| Compound | Space group | System | Theory | Remark | E_f [eV/atom] |
|---|---|---|---|---|---|
| tetragonal Mg2CaSb2 | I4/mmm, no. 139 | - | DFT (r2SCAN) | - | -0.7 |
| orthorhombic W3Cr | Immm, no. 71 | - | rSCAN | doubtful: it includes the strain energy of another functional's geometry | 0.1 |
| Mg2LiY | P4/mmm | 4 + 4 superlattice | DFT (r2SCAN) | - | -0.1 |
| tetragonal InVO4 (indium vanadate) | I41/a, no. 88 | - | DFT (r2SCAN) | - | -2.3 |
| LaCoGe3 | I4mm | - | DFT (r2SCAN) | - | -0.6 |
| MgSnSi2O6 | - | sheet | DFT (LDA) | doubtful: it includes the strain energy of another functional's geometry | -2.6 |
| tetragonal PtPdTm2Sb2 | P-4m2, no. 115 | superlattice, 1/1 stacking | MACE-MPA-0 (machine-learned potential) | - | -1.2 |
| trigonal ZnHg3Se2Te2 | P3m1, no. 156 | - | DFT (r2SCAN) | - | -0.3 |
| rhombohedral GaInAu2Hf2 | R3m, no. 160 | superlattice, 1/1 stacking | PET-MAD-S 1.6 (machine-learned potential) | - | -0.5 |
| trigonal In3Ir2 | P-3m1, no. 164 | - | DFT-PBEsol | - | -0.1 |
| zeta-Nb4C3 | - | - | hybrid DFT (HSE06) | - | -0.7 |
| Ta3Nb3Pt2 | R32 | 1 + 1 superlattice | DFT (LDA) | doubtful: it includes the strain energy of another functional's geometry | -0.4 |
| ZrSi2-type hafnium digermanide | - | - | DFT (r2SCAN) | - | -0.5 |
| NiHgGa | P42/mmc | - | PET-OMat-S (machine-learned potential) | - | 0.0 |
| half-Heusler PtYbSb | - | - | SevenNet-l3i5 (machine-learned potential) | - | -1.0 |
| orthorhombic PtNbGe | Pnma, no. 62 | - | DFT-PBEsol | - | -0.6 |
| rhombohedral Pt2TiSe6 | R-3, no. 148 | - | MS-B86bl | doubtful: it includes the strain energy of another functional's geometry | -0.5 |
| trigonal Mo2VSi3C6 | P3m1, no. 156 | - | SCAN | doubtful: it includes the strain energy of another functional's geometry | 0.1 |
| tetragonal Al2Co3Ni | P4/mmm, no. 123 | - | PET-OMat-S (machine-learned potential) | - | -0.3 |
| monoclinic IrPdTi2SiGe | Pm, no. 6 | superlattice, 1/1 stacking | SevenNet-l3i5 (machine-learned potential) | - | -0.8 |
| orthorhombic FeN2 (iron dinitride) | Pnnm, no. 58 | - | PET-OMat-S (machine-learned potential) | - | 0.1 |
| trigonal AgRh2 | P-3m1, no. 164 | - | DFT (r2SCAN) | - | 0.2 |
| orthorhombic RuAlTi | Pmmm, no. 47 | superlattice, 1/1 stacking | MS-PBEl | - | -0.6 |
| U2SbAsSe2 | P21/m | 2 + 2 superlattice | DFT (r2SCAN) | - | -1.3 |